First-principles data

Crystal & Space group & Method & Electronic density of states near the Fermi level (within about 0.2 eV) [states/eV per atom] \\
\hline
Hf2Ti3N5 & I4/mmm & DFT-r2SCAN & 0.402 \\